Simulation summary

compound & space group & system & method & remark & result \\
\hline
gas-phase reaction Zn(acac)2(NHMe2) → Zn(acac)2 + HNMe2 & - & acac: acetylacetonato & a collision-limit estimate on r2SCAN-D4//PBE0-D3(BJ) & not checked against measurements; at the collision or kT/h limit & log10(k∞,max/s⁻¹) at 400 °C 13.1 \\
4H-SiC(0001):OH (all top Si atoms singly terminated) & - & surface O atom (bonded to H and Si, and to Al of the adsorbate; level with the adsorbate-free surface's top heavy atom; one of 3 alike) beside intact adsorbed AlCl3, θ = 1.02 nm⁻² & PBEsol ΔSCF on r2SCAN+rVV10 geometries & its lab check passed, but had no case like this; an idealized termination & BE(O 1s) relative to E_vac of the surface prior to adsorption (single-line experimental calibration) 537.65 eV \\
P_Al in Al₃Ti(110) (Al-terminated, top-plane site) & - & - & rev-vdW-DF2 & this method missed its lab check on pure metals & substitution energy of P for Al (P referenced to gas-phase PH₃ minus 3/2 H₂, Al to solid Al) -1.23 eV; segregation energy E_seg with respect to the same type of site at a depth of 5.4 Å (negative if this site is favoured) -0.55 eV \\
2H-MoS2 & P63/mmc & Sc on Mo's site & HSE06 & not checked against measurements & highest stable charge state 0.00 e; lowest charge state that is stable -2 e \\
alpha-Al2O3 & R-3c & interstitial Ir, net spin 0 μB at charge +1 and 1 μB at charge 0 & HISS & one charge is never the lowest (negative U); this method missed its lab check & (0/1+) charge transition level above the VBM 6.26 eV; (0/1+) charge transition level below the CBM 3.18 eV \\
bare Ru(0001) & - & surface Ru atom (bonded to 9 Ru, and to N of the adsorbate; 0.1 Å above the adsorbate-free surface's top heavy atom) beside reacted SiMe3(NHSiMe3) (split into C5H16NSi2 (on Ru) and CH3 (on Ru)), coverage 0.99 per nm² & r2SCAN on r2SCAN+rVV10 geometries & other products may be lower & net Bader charge of the ruthenium atom in the ground state 0.07 e; Bader charge of Ru with the core hole (hole charge included) -0.21 e \\
reaction Ta((CH3)3CN)(NH2)* → Ta((CH3)3CNH)(NH)* on N-terminated ε-TaN(10-11) & - & - & rev-vdW-DF2 & this method puts whole depositions too far uphill & reaction energy at infinite separation of the adsorbed species 0.17 eV \\
the gas-phase dissociative electron attachment e⁻ + SiCl2(OiPr) → SiCl2⁻ + OiPr & - & - & PBE0-D3(BJ)//ωB97X-D3(BJ) & not checked against measurements & thermodynamic threshold (T = 0 K) 1.81 eV \\
α-cristobalite SiO₂(101) slab with 4.9 single Si–OH groups per square nanometer of surface & - & reaction O-SiH2I* + NH2 → O-SiHI* + NH3 (hydrogen abstraction by a radical; following O-H* + SiH2I2 → O-SiH2I* + HI; the grafted Si is bonded to one O of the surface), lateral cell size 1.63 nm² & HSE06-D3(BJ)//r2SCAN+rVV10 with a CCSD(T) cluster correction & not checked against measurements; no other adsorption site was searched & ΔE_ads of the pre-reaction complex (negative when bound) -0.58 eV \\
2H-AlN & - & Fe interstitial, uncharged, 2 unpaired e⁻ & PBEsol (partly with r2SCAN force constants) + T-matrix & not checked against measurements; leaves out scattering by the defect's spin or reorientation & phonon-scattering resonance frequency f_res 3.4 THz \\
wurtzite ZnO & - & Zn vacancy adjacent to the O vacancy, charge 0, atom: Zn with 3 O at 1.89 to 1.90 Å, 2.4 Å from the defect & HSE06 ΔSCF on r2SCAN geometries & such values missed their lab check, which had only other elements & Zn 2p core-level shift relative to the perfect crystal 1.18 eV \\
RhSi & Pnma & substitutional Pt on the Rh site & RPBE + defect scattering theory & not checked against measurements; only the initial slope, as a whole at.% may add far less; may not be converged with the cell's size & Δρ0,avg/c in the dilute limit 38.5 μΩ cm per at.% \\
zinc-blende AlP & F-43m & Si on P's site, charge -1 & r2SCAN & - & Si off-site displacement Δr 0.00 Å \\
Mn in the core of the Σ13 (320)[001] STGB in FCC Cu & - & replacing Cu, 1.45 solute atoms per nm² & PBEsol + Landauer transport & the same calculation in r2SCAN missed its lab check on pure metals' clean boundaries; what a magnetic solute adds depends strongly on the functional; may not be converged & solute-induced increase in specific grain boundary resistance 0.060 fΩ m²; ASR (area-specific resistance) 0.176 fΩ m²; average reflection probability R 17.0 %; conductance per area from the Landauer formula 0.9678 ×10¹⁵ S/m² \\
antiparallel bilayer HfSe₂ sliding from AbC AcB to AbC BaC stacking & - & biaxial strain of +4%, stacking sequence read from the bottom up, capital letters denote anions & r2SCAN+rVV10 & not checked against measurements & maximum interlayer shear stress 239 MPa; 2D elastic tensor component C11 of one layer 61.7 N/m; 2D elastic tensor component C12 of one layer 6.8 N/m \\
PF₂O* → PFO* + F* on Rh(211) & - & - & optB88-vdW//rev-vdW-DF2 & not checked against measurements & reaction energy at infinite separation of the adsorbed species 0.03 eV \\